Calculated properties

crystal	symmetry	case	functional	remark	result	measured
WO₂(SeO₄)	P2₁/c, No. 14	-	HSE06+D3	-	formation energy per atom -1.20 eV atom⁻¹	-
(0001) CaY₇Si₈Te₂₄ surface	P312, No. 149	-	r2SCAN+rVV10	-	WF 6.02 eV	-
tolovkite (IrSbS)	-	start: r²SCAN	GW (G₀W₀@r2SCAN)	-	calculated band gap E_g 2.02 eV	-
PaO(BO₃)	P1̄, No. 2	-	HSE06	-	calculated band gap E_g 4.02 eV	-
NiHg2O	R3m	-	r2SCAN	the magnetic order is undecided	magnetic moment per atom 0.46 μ_B/atom	-
L12-ordered Fe₃Pt	-	-	r2SCAN	-	magnetic moment per atom 2.35 μ_B/atom	saturation moment per atom 2.2 μB (Cu3Au (L1_2) type, ordered, extrapolated to 0 K, magnetization)
CsK₆Lu₇Hf₅O₂₄	P1̄, No. 2	-	r2SCAN	-	density 6.39 g/cc; formation energy with respect to competing phases 61 meV atom⁻¹; cohesive energy per atom 6.42 eV atom⁻¹	-
NaSr₁₅Ir₈Ta₈O₄₈	I4̄, No. 82	-	r2SCAN	-	density 8.41 g/cc; formation energy with respect to competing phases 13 meV atom⁻¹; cohesive energy per atom 6.20 eV atom⁻¹; electronic density of states at the Fermi level N(E_F) 0.24 per eV per atom	-
Eu2Mo3O12	C2/c	neutral Mo vacancy, Mo-rich	r2SCAN+U	-	defect formation enthalpy ΔH_f 6.98 eV	-
Sc₈Ti₁₃C₁₉ (scandium titanium carbide)	P3̄, No. 147	-	r2SCAN	-	density 4.20 g/cc; formation energy with respect to competing phases 118 meV atom⁻¹; cohesive energy per atom 6.69 eV atom⁻¹; electronic density of states at the Fermi level N(E_F) 0.10 per eV per atom	-
NaScSi₂O₆ pyroxene	-	-	r2SCAN	-	density 3.21 g/cc; formation energy with respect to competing phases -32 meV atom⁻¹; cohesive energy per atom 6.31 eV atom⁻¹	-
Zr₅Si₂SbO	Cmcm, No. 63	-	r2SCAN	-	formation energy per atom -1.33 eV atom⁻¹	-
NaW₂O₄F₅	P1, No. 1	-	r2SCAN+rVV10	-	incompressibility 23 GPa	-
Cs₂MgBr₂Cl₂	I4/mmm, No. 139	-	TDDFT on the F centre (PBE0, in an embedded cluster)	-	mean F-center absorption energy (TDDFT) 2.95 eV; position of the lowest-energy component of the F-center band from time-dependent DFT 2.37 eV; TD-DFT splitting of the F-centre absorption band 0.87 eV	-
kesterite Cu₂CdGeS₄	-	hydrogen interstitial	the study of a defect (r2SCAN+rVV10, against HSE06's band edges)	-	defect formation energy at mid-gap under the most favorable growth conditions 1.69 eV	-
RbCr₃O₅ (rubidium chromium oxide)	P2₁/m, No. 11	(001) facet	PET-MAD	-	adsorption energy of intact H₂ from a machine-learned potential, with geometries optimized by the same potential -0.10 eV	-
Rh-Pd-Ag-Zn compound RhPd₆Ag₇Zn₆	Cm, No. 8	-	r2SCAN	-	G 42 GPa; elastic modulus (E) 114 GPa	-
LiFeVO4	Imma	-	r2SCAN+U	-	incompressibility 126 GPa	-
MgIn₄ON₄	Cmc2₁, No. 36	-	r2SCAN+rVV10	-	incompressibility 136 GPa	-
SiO2	P3121	-	r2SCAN+rVV10	-	magnetic moment per atom 0.00 μ_B/atom	-
Ba2(PO4)I	P21/c	-	r2SCAN+rVV10	-	formation energy per atom -3.02 eV atom⁻¹	-
La₄Y₂₆HgN₃₀ (lanthanum yttrium mercury nitride)	I4/mmm, No. 139	-	r2SCAN	-	elongation of the equilibrium morphology 1; degree of flatness of the equilibrium particle shape 3.57; proportion of the equilibrium particle surface occupied by the dominant facet type 64 %; area-weighted mean surface energy from the Wulff construction 0.51 J m-2; formation energy ΔE_f for a 5 nm crystallite -1.757 eV atom⁻¹; degree of sphericity of the equilibrium crystal habit 0.66	-
SrCaZnBi2	Cmc21	-	r2SCAN+rVV10	-	formation energy per atom -0.85 eV atom⁻¹	-
Sn₂Nb₂O₇ (tin niobium oxide)	C2/c, No. 15	-	r2SCAN	-	average volume per atom 15.3 A^3/atom	-